r2SCAN+U+rVV10 gives RbV2Br6 (space group C2/m) a ⟨V_Bader⟩(Rb) of 29.2 Å³, a ⟨V_Bader⟩(V) of 11.1 Å³ and a ⟨V_Bader⟩(Br) of 36.9 Å³.

r2SCAN gives Mn2VGa (space group P4/mmm) a ⟨V_Bader⟩(Mn) of 13.6 Å³, a ⟨V_Bader⟩(V) of 12.1 Å³ and a ⟨V_Bader⟩(Ga) of 16.0 Å³.